Computed values

rVV10 predicts that Sb4TeSe3Br4 (P3m1) (remark: doubtful: two programs disagree under rVV10) has a mean electron effective mass of 0.36 m_e. r2SCAN+D4 predicts that a sheet of CaZnAsCl (R-3m, no. 166) (1 monolayer) has a mean electron effective mass of 0.11 m_e. DFT (r2SCAN) gives Cd2HgSeTe2 (Cmc2_1, no. 36) a mean electron effective mass of 0.06 m_e. hybrid DFT (HSE06) gives Ba2HgPSb (P2_1/m, no. 11) a mean electron effective mass of 0.48 m_e.